SrBa<sub>3</sub>N<sub>2</sub>Br<sub>2</sub> (space group #6) was studied in LDA (VWN) (remark: doubtful: it includes the strain energy of another functional's geometry), where its mixing energy relative to Sr<sub>2</sub>NBr and Ba<sub>2</sub>NBr in the R-3m structure equals 10.24 meV/atom.